Simulation summary

FeRh2Ru in No. 123 was studied in r2SCAN, where its CIELAB lightness equals 89, its CIELAB a* equals 0.00, its CIELAB b* equals 1 and its chroma C* equals 1.
BaMo2O14P4 in No. 15 was studied in r²SCAN+U, where its m_e* (DOS) equals 3.0 m_0, its effective DOS N_c (T = 300 K) equals 1.3e+20 per cm³, its E(next same-spin CB) − E(lowest CB) equals 0.02 eV, its energy offset to the CBM of the other spin channel equals 0.02 eV, its hole mass equals 7.9 m_0 and its m_h* (DOS) equals 6.6 m_0.
BiPd3Te in No. 10 was studied in r2SCAN, where its number of electrons in occupied 4d states per Pd atom equals 9.3, its barycentre of the filled part of the Pd 4d band referenced to the Fermi energy equals -3.05 eV, its number of electrons in occupied 6s states per Bi atom equals 1.8, its barycentre of the filled part of the Bi 6s band referenced to the Fermi energy equals -11.30 eV, its number of electrons in occupied 6p states per Bi atom equals 3.0 and its barycentre of the filled part of the Bi 6p band referenced to the Fermi energy equals -3.58 eV.
Within r2SCAN, Na2O6TeU in No. 146 is found to have a calculated min. direct gap of 1.15 eV and a bandgap calculated with spin–orbit coupling (SOC) of 1.03 eV.